LDA run on rhombohedral As1 Cd1 I1 Sr1 (R-3m), (0001)-plane biaxial strain: -1% finished: calculated VBM–CBM gap = 0.64 eV
HSE06 run on tetragonal Zn2GeO4 (zinc orthogermanate) (I-42d) finished: calculated VBM–CBM gap = 3.89 eV; vs expt.: Zn2GeO4 (R-3): band gap = 4.68 eV
LDA run on CoPS (Pmn21) (remark: doubtful: the gap is so narrow that the bands may be crossed or inverted) finished: calculated VBM–CBM gap = 0.08 eV; vs expt.: CoPS (pyrite-type derivative, tetragonal): band gap = 0.4 eV (298 K)
HSE06 run on orthorhombic Ni1 Si1 Y2 (Amm2) finished: calculated VBM–CBM gap = 0.00 eV
HISS run on trigonal Rb2TeO3 (rubidium tellurite) (P321), (0001)-plane biaxial strain: +0.75% finished: calculated VBM–CBM gap = 5.32 eV
HSE06 run on tetragonal As3 In4 Sb1 (P-4m2) finished: calculated VBM–CBM gap = 0.22 eV
HSE06 run on tetragonal Au1 Nb1 Ti1 (P4/nmm), under 8 GPa finished: calculated VBM–CBM gap = 0.00 eV
r²SCAN+SOC run on TaTiC2 (Pmmn) finished: calculated VBM–CBM gap = 0.00 eV